Calculated properties

Formula, Space group, Case, Method, Remark, Result, observed
PbMgSeTe, P63mc, -, DFT-LDA, doubtful: it includes the strain energy of another functional's geometry, formation energy -0.6 eV per atom, -
NbVCr4, F-43m, 1 + 1 superlattice, SevenNet-l3i5 (machine-learned potential), -, volume 13 Å³ per atom, -
Au2InSn, P-6m2, 1 + 1 superlattice, hybrid DFT (HSE06), -, density of states within about 0.4 eV of the Fermi level 0.279 states/eV per atom, -
CrZrTaC3, Imm2, -, optPBE-vdW, -, density of states within about 0.4 eV of the Fermi level 0.447 states/eV per atom; spin polarisation near the Fermi level 37.57 %; largest spin moment on one atom 1.978 μB, -
W, Im-3m, -, DFT (r2SCAN), -, bulk modulus 320 GPa, bulk modulus 324 GPa
La2FeRuAl6, P4/mmm, 1 + 1 superlattice, MACE-MPA-0 (machine-learned potential), -, formation energy -0.5 eV per atom, -
TaNb3Co2Ni2, I4mm, 1 + 1 superlattice, SevenNet-l3i5 (machine-learned potential), -, volume 14 Å³ per atom, -
CsKGa2Pb2, P4mm, -, OFR2, doubtful: it includes the strain energy of another functional's geometry, formation energy -0.2 eV per atom, -